r2SCAN gives a neutral vacant silicon site (Va_Si) (next to 4 Co, 1 Pd and 4 Pt) in tetragonal PdPtCo2Si2 [P4mm] (24-atom cell, from the pure elements) (remark: doubtful: it includes the strain energy of another functional's geometry) a defect formation enthalpy ΔH_f of 1.72 eV.

PBEsol predicts that a neutral vacant yttrium site (Va_Y) in tetragonal GaIrY2 [P4/mmm] (32-atom cell, from the pure elements) has a defect formation enthalpy ΔH_f of 2.58 eV.

HSE06 predicts that a neutral vacant zirconium site (Va_Zr) (site 4 of 5) in tetragonal Al3Zr12Sc [P4/mmm] (32-atom cell, from the pure elements) (remark: doubtful: it includes the strain energy of another functional's geometry) has a defect formation enthalpy ΔH_f of 2.37 eV.

PBEsol gives a neutral Zr interstitial in Hf2ZrN [Pnna] (32-atom cell, from the pure elements) a defect formation enthalpy ΔH_f of 4.29 eV.

PBEsol predicts that a neutral vacant gallium site (Va_Ga) (14-fold site) in tetragonal Ga4PtIr3 [P4/mmm] (32-atom cell, from the pure elements) has a defect formation enthalpy ΔH_f of 1.97 eV.

r2SCAN predicts that a neutral Al-on-Ga antisite (6-fold site) in InGa2Al2N5 [I4mm] (50-atom cell, from the pure elements) has a defect formation enthalpy ΔH_f of -2.51 eV.

r²SCAN+rVV10 predicts that a neutral vacant molybdenum site (Va_Mo) in orthorhombic CoMoP [Pnma] (24-atom cell, from the pure elements) has a defect formation enthalpy ΔH_f of 1.02 eV.

LDA predicts that a neutral cobalt antisite on the silicon site (Co_Si) in tetragonal Co2CaSiP [I4mm] (25-atom cell, from the pure elements) (remark: doubtful: it includes the strain energy of another functional's geometry) has a defect formation enthalpy ΔH_f of 2.30 eV.

PBEsol gives a neutral Ga-on-B antisite (site 1 of 5) in Ga2B5P6Sb [R3m] (42-atom cell, from the pure elements) a defect formation enthalpy ΔH_f of -0.15 eV.

r2SCAN predicts that a neutral vacant cadmium site (Va_Cd) in tetragonal ZnHg2CdTe4 [P-42m] (32-atom cell, from the pure elements) (remark: doubtful) has a defect formation enthalpy ΔH_f of 2.21 eV.

HSE06 gives a neutral vacant indium site (Va_In) in monoclinic InAu [P21/m] (24-atom cell, Au-rich) (remark: doubtful: it includes the strain energy of another functional's geometry) a defect formation enthalpy ΔH_f of 0.81 eV.

PET-OMAD-S (machine-learned potential) gives a neutral platinum antisite on the arsenic site (Pt_As) (site 2 of 2) in hexagonal PtCaAs [P-6m2] (36-atom cell, from the pure elements) a defect formation enthalpy ΔH_f of 1.40 eV.

r²SCAN+rVV10 gives a neutral vacant yttrium site (Va_Y) (3-fold site) in tetragonal Y8Ge5S [I-4] (28-atom cell, from the pure elements) a defect formation enthalpy ΔH_f of 1.88 eV.

SCAN+rVV10 gives a neutral zinc antisite on the hafnium site (Zn_Hf) in orthorhombic HfZnMgO4 [Imma] (28-atom cell, from the pure elements) (remark: doubtful: it includes the strain energy of another functional's geometry) a defect formation enthalpy ΔH_f of 10.11 eV.

vdW-DF3-opt1 predicts that a neutral Al vacancy in Pd5Al3 [P63/mcm] (32-atom cell, Al-rich) (remark: doubtful: it includes the strain energy of another functional's geometry) has a defect formation enthalpy ΔH_f of 2.77 eV.

PBEsol gives a neutral vacant gallium site (Va_Ga) in tetragonal GaPt5P [P4/mmm] (28-atom cell, from the pure elements) a defect formation enthalpy ΔH_f of 2.64 eV.

r²SCAN+rVV10 predicts that a neutral Ga-on-In antisite (site 1 of 4) in In4GaAs5 [Cm] (30-atom cell, from the pure elements) (remark: doubtful: it includes the strain energy of another functional's geometry) has a defect formation enthalpy ΔH_f of -0.03 eV.

HSE06 gives a neutral Tl vacancy in TlCuSe [P4/nmm] (24-atom cell, from the pure elements) (remark: doubtful: it includes the strain energy of another functional's geometry) a defect formation enthalpy ΔH_f of 0.63 eV.

r²SCAN+SOC predicts that a neutral Rh vacancy (site 2 of 3) in La2Rh4AgAs3 [P-4m2] (30-atom cell, from the pure elements) (remark: doubtful: it includes the strain energy of another functional's geometry) has a defect formation enthalpy ΔH_f of 1.45 eV.

vdW-DF-cx gives a neutral vacant barium site (Va_Ba) (site 1 of 2) in trigonal Fe2YBa3O9 [P-3m1] (30-atom cell, from the pure elements) (remark: doubtful: it includes the strain energy of another functional's geometry) a defect formation enthalpy ΔH_f of 9.22 eV.

PBEsol predicts that neutral nitrogen in an interstitial position (N_i) in rhombohedral TiZr6C7 [R-3m] (42-atom cell, from the pure elements) has a defect formation enthalpy ΔH_f of 1.86 eV.

r2SCAN gives a neutral Hf-on-Ni antisite (3-fold site) in HfTi2Ni2Si3 [Pm] (32-atom cell, from the pure elements) a defect formation enthalpy ΔH_f of 1.07 eV.

PET-OMat-S (machine-learned potential) predicts that a neutral As-on-Al antisite (site 1 of 3) in Ga4Al3AsSb6 [P1] (42-atom cell, from the pure elements) has a defect formation enthalpy ΔH_f of 1.29 eV.

HSE06 predicts that a neutral vacant indium site (Va_In) (4-fold site) in trigonal Sn2PdAu3In3 [P3m1] (36-atom cell, from the pure elements) (remark: doubtful: it includes the strain energy of another functional's geometry) has a defect formation enthalpy ΔH_f of 0.84 eV.

PBEsol predicts that a neutral vacant cobalt site (Va_Co) (6-fold site) in cubic Co7Zr4Ge6 [Im-3m] (34-atom cell, from the pure elements) has a defect formation enthalpy ΔH_f of 2.21 eV.

r²SCAN+rVV10 gives a neutral vacant nickel site (Va_Ni) in 2H-silver nickelate [P63/mmc] (32-atom cell, from the pure elements) (remark: doubtful: it includes the strain energy of another functional's geometry) a defect formation enthalpy ΔH_f of 4.50 eV.

r2SCAN predicts that neutral carbon in an interstitial position (C_i) in tetragonal Ca2SrBa9 [P4/mmm] (24-atom cell, from the pure elements) has a defect formation enthalpy ΔH_f of 1.59 eV.

PBEsol predicts that a neutral Cu interstitial in BeCdZn2S4 [R3m] (32-atom cell, from the pure elements) has a defect formation enthalpy ΔH_f of 2.46 eV.

PET-OMat-S (machine-learned potential) predicts that a neutral Ge vacancy (4-fold site) in La2HfRh4Ge3 [P-4m2] (30-atom cell, from the pure elements) has a defect formation enthalpy ΔH_f of 2.77 eV.

r²SCAN+D4 gives a neutral gallium antisite on the antimony site (Ga_Sb) (site 4 of 4) in orthorhombic AlGa5As2Sb4 [Pmm2] (24-atom cell, from the pure elements) (remark: doubtful) a defect formation enthalpy ΔH_f of 1.51 eV.

r2SCAN gives a neutral vacant selenium site (Va_Se) (next to 3 Cd and 1 Mg) in monoclinic CdMgSSe [Cm] (36-atom cell, from the pure elements) a defect formation enthalpy ΔH_f of 3.10 eV.

PBEsol gives a neutral vacant nitrogen site (Va_N) in trigonal Ti6CN [P-31c] (48-atom cell, from the pure elements) a defect formation enthalpy ΔH_f of 4.52 eV.